DFT results

When a surface Ge atom (bonded to 3 Ge, and to O of the adsorbate; 0.7 Å below the adsorbate-free surface's top heavy atom) beside intact adsorbed CF3COOH on p(2×2) asymmetric-dimer reconstruction of clean Ge(100) (surface coverage 0.78 nm⁻²) is calculated with r2SCAN ΔSCF on r2SCAN+rVV10 geometries (remark: a 3p hole stands in for the 3d one), the Ge 3d5/2 binding energy (referenced to the vacuum level of the adsorbate-free surface, calibrated to one measured line) is 34.02 eV, the binding energy offset of the germanium 3d5/2 photoemission peak from the substrate's own peak is 0.22 eV, the Ge 3d5/2 initial-state shift vs. the substrate line is 0.02 eV and the relaxation contribution to the Ge 3d5/2 chemical shift with respect to the substrate peak is 0.20 eV.